According to DFT (PBEsol), Mg and Zr co-doped wurtzite GaN (12.5% and 12.5% of cation sites, respectively) (unstressed, one Ga36Mg6Zr6N48 SQS, +P to −P along the lowest unconstrained path located, 48 f.u. switched) (remark: not checked against measurements) has an energy barrier for polarization reversal of 82.1 meV per formula unit.

At the DFT (PBEsol) level, wurtzite ZnO doped with Ti (2.08% of cation sites), charge-compensated by cation vacancies (2.08% of cation sites) (unstressed, one Zn46TiO48 SQS, +P to −P along the lowest unconstrained path located, 48 f.u. switched) (remark: not checked against measurements) shows an energy barrier for polarization reversal of 50.7 meV per formula unit.